[GGA-PBE] NaCuO (I4/mmm), neutral O vacancy, 36-atom cell: largest host-atom relaxation distance = 0.157 Å
[PET-OMat-S (machine-learned potential)] Mn2CuSn (Ama2) (remark: without LO-TO splitting): maximum zone-center phonon frequency (no LO-TO splitting) = 242 cm⁻¹
[HSE06] ordered Mg₀.₇₅Zn₀.₂₅O (R3̄m), (112̄0) slab, film 4.5 angstroms in thickness: calculated lowest direct bandgap = 2.090 eV
[PBE+D3(BJ)] TiZr₃SSe₇ (P3m1), substitutional Sb on the Se site (site 5 of 7), sublattice concentration 1/21: unit-cell parameter a = 3.660 Å, unit cell dimension c = 23.73 Å, mean distance between the dopant and its 3 nearest neighbours = 2.927 Å, volume change per atom = -0.358 %
[PBE+D3(BJ)] Bi₄AsTe₄Cl (C2/m), two-dimensional crystal, 1L: calculated lowest direct bandgap = 0.499 eV
[r2SCAN+rVV10] C (Fmmm), two-dimensional crystal, N = 5 layers (remark: doubtful): cleavage energy = 0.45 J m-2
[GGA-PBE] TaNb₅P₆ (Imm2): E_form = -1.04 eV per atom
[LDA] CaFCl (P4/nmm), neutral Cl monovacancy, biaxially strained by +0.75% in the (001) plane, cell of 24 atoms: mean radial shift ⟨Δr⟩ of the defect's first neighbours (negative if inward) = -0.020 Å, largest host-atom relaxation distance = 0.055 Å
[r²SCAN] In₂AsBi (P4mm), two-dimensional crystal, N = 3 layers: calculated band-gap energy = 0.00 eV
[GGA-PBEsol] Ni₃Cu (C2/m): volume = 10.6 Å³/atom
[LDA] SnPb₃O₄ (I4mm), two-dimensional crystal, 1L (remark: doubtful): E_vac − E_VBM = 4.50 eV
[r2SCAN+rVV10] LiInSe₂ (Pna2₁), (010) slab, film 4.3 angstroms in thickness: specific surface energy = 0.48 J m-2